Computed values

Compound, Space group, Case, Theory, Remark, Result
O6Sc3Y, "R-3, #148", -, DFT (PBEsol), -, bulk modulus 144 GPa
C4O2Se4, "P21/c, #14", +1.5% biaxial strain in the (010) plane, rVV10, doubtful, direction-averaged hole mass m_h (harmonic mean) 2.579 m_e
C34H16, "P21/c, #14", -1.5% biaxial strain in the (001) plane, rVV10, -, calculated lowest direct band-gap energy E_dir 1.417 eV
AgAu, "Pmma, #51", -, DFT (r2SCAN), doubtful: two programs disagree under PBEsol, real refractive index (589 nm) 0.505; real refractive index (193 nm) 1.167
C8H14O4, "P1, #1", at 1 GPa, PBEsol+D3, doubtful, direction-averaged hole mass m_h (harmonic mean) 3.583 m_e
Cs2MgS4Sn, "I-42m, #121", -, DFT (r2SCAN), -, isotropic shear modulus μ (Hill approximation) 13.18 GPa; Young's modulus E in the Hill approximation 33.45 GPa; second-order elastic constant C11 43.08 GPa; second-order elastic constant C12 9.28 GPa; second-order elastic constant C13 7.00 GPa
BiSbSrZn, "I4/mmm, #139", -, DFT (PBEsol), -, bulk modulus 40 GPa
orthorhombic Ge2Mo, -, -, PBEsol+DMFT, -, largest long-lived d-shell local moment in the paramagnetic state 0.086 μ_B; maximum instantaneous local moment of a d shell 1.720 μ_B; quasiparticle mass enhancement factor m*/m_b 1.095
AlMg2Zn, "Pm, #6", -, r2SCAN-L, -, density of states N(E) averaged over approximately E_F ± 0.4 eV 0.342 states/eV per atom
C10H12N2, "P21/c, #14", at 1.5 GPa, r2SCAN+rVV10, -, CBM effective mass 1.20 m_e
Cs2La2TeSe3, P3m1, -, optPBE-vdW, without LO-TO splitting, ω_max(Γ) 174 cm⁻¹
CsScTe2, "P63/mmc, #194", -, LDA (VWN), -, calculated lowest direct band-gap energy E_dir 1.208 eV
Mg2PbZnSe4, Pm, -, hybrid DFT (HSE06), -, calculated band gap 1.58 eV
InPd2Pt3, "Fddd, #70", -3% biaxial strain in the (001) plane, DFT (PBEsol), -, volume per atom 15.2 Å³/atom
CS2, "P42/mnm, #136", -, r2SCAN+D3(BJ), -, isotropic shear modulus μ (Hill approximation) 2.10 GPa; Young's modulus E in the Hill approximation 5.61 GPa; second-order elastic constant C11 6.42 GPa; second-order elastic constant C12 5.33 GPa; second-order elastic constant C13 5.03 GPa
CoSb2W, "P63/mmc, #194", -, DFT (PBEsol), -, second-order elastic constant C44 131.7 GPa; ν_H 0.288; longitudinal wave velocity of the polycrystalline aggregate 4.854 km/s; polycrystalline shear wave velocity 2.647 km/s; Debye temperature from elastic constants 335.6 K
ordered Ta1.5Nb0.5O5, "Cm, #8", at 8 GPa, G0W0+BSE, -, E_B of the lowest-lying direct exciton 0.709 eV; BSE refractive index at 589 nm 2.335
Au6InLa2, "Fm-3m, #225", -, DFT (r2SCAN), -, volume per atom 23.4 Å³/atom
Al4InPSb4, "I-4, #82", -, SevenNet-l3i5 (machine-learned potential), -, bulk modulus 49 GPa
Al3AsBi4In2, "R3m, #160", -, DFT (r2SCAN), -, volume per atom 32.6 Å³/atom
KTlPb2Br6, R3, -, DFT (PBEsol), -, CBM effective mass 0.69 m_e
CsCuF6Sc, "P312, #149", -, DFT (PBEsol), -, volume per atom 18.2 Å³/atom
Mn2Ni4PdPt, "Pmm2, #25", -, MACE-MPA-0 (machine-learned potential), -, volume per atom 12.8 Å³/atom
Ge2HfO8Si, "Pmmm, #47", -, DFT (PBEsol), -, volume per atom 9.9 Å³/atom